First-principles data

At the optB88-vdW level, La2RhGe [Amm2] shows a volume of 25 Å³/atom.
According to r2SCAN+D3(BJ), ZnSi [P2₁/m] (remark: doubtful) has a mean Fermi velocity of 8.036 10⁵ m/s.
According to r2SCAN0, K₂CN₂ [C2/m] has a volume of 18 Å³/atom.
According to DFT-r2SCAN, Ca₂NI [P6₃/mmc] (remark: without LO-TO splitting) has a top optical phonon of 469 cm-1.